* amorphous oxide of In and Ga in the atomic ratio 1:2, In atom (neighbours O at 2.12, 2.14, 2.18, 2.21, 2.26 and 2.57 Å; nearest metal Ga at 3.22 Å; 5.01 Å from the defect) at an O vacancy holding one H (charge 0; as H on metal; the missing O was bonded to 2 In and 1 Ga; nearest metals In at 1.8 Å, Ga at 1.9 Å, In at 2.4 Å, Ga at 3.2 Å and Ga at 3.3 Å): HSE06 on r²SCAN geometries (remark: not checked against measurements; a learned potential made the glass; it may ionize in a larger cell; this method's Ga and In couplings were 30 to 70% too small in two measured radicals; the isotropic part lacks core polarization; this form is never the stable one in HSE06) isotropic part of the ¹¹⁵In hyperfine tensor 68.6 MHz, A_min(¹¹⁵In) (hyperfine principal value of smallest magnitude) 68.1 MHz, A_mid(¹¹⁵In) (hyperfine principal value of intermediate magnitude) 68.2 MHz, ¹¹⁵In hyperfine coupling tensor principal component (largest in magnitude) 69.6 MHz
* the fourth intermediate in the aqueous cleavage of the Si-N bond of Si(NH2)3-NH2 (a cluster model of silicon nitride) by H3PO4 with H3O⁺, 3 further explicit waters, etchant at 1 mol/L, its parts already together, associative path; at this point: adduct: B3LYP-D4/C-PCM Si–N_LG distance (LG: leaving group) 1.944 angstrom
* the reaction CH2CHCCH* → CH2CHCC* + H* on Mo/N-terminated β-Mo2N(001): rev-vdW-DF2 (remark: not checked against measurements; the program warned about an electronic state) surface reaction energy ΔE, each adsorbate in its own cell -0.03 eV
* clean Mo(110), S atom (bonded to 4 Mo of the surface) of reacted H2S (split into S (on Mo) and 2 × H (on Mo)), adsorbed at an areal density of 0.89/nm²: PBEsol ΔSCF on r²SCAN+rVV10 geometries (remark: not checked against measurements; other products may be lower) ΔE_B(S 2p3/2) relative to S bound to 2 H in H₂S(g), with the adsorbate-free work function φ added to the Fermi-referenced E_B -3.65 eV